Calculated properties

crystal	space group	system	functional	result
monoclinic MoSn4S10	C2/m, monoclinic	2D sheet, number of layers: 2	r²SCAN+rVV10	density of states N(E) averaged over approximately EF ± 0.2 eV 0.147 states/eV per atom; DOS spin polarization near EF 97.90 %; highest spin moment of any atom 1.391 μ_B
tetragonal YNiSiN (100)	P4/nmm, tetragonal	film thickness 7.2 Å	MACE-MPA-0 (machine-learned potential)	surface energy per unit area 1.55 J m-2
monoclinic Cd3Ga2HfO8	Cm, monoclinic	neutral vacancy on the O sublattice (V_O) (site 4 of 8), supercell size: 28 atoms	HSE06	average outward displacement of the defect's nearest neighbors 0.228 Å; largest atomic shift in the host crystal 0.335 Å
tetragonal Zr4CoGa (101)	P4/mcc, tetragonal	film thickness 4.1 Å	r²SCAN	surface energy per unit area 1.76 J m-2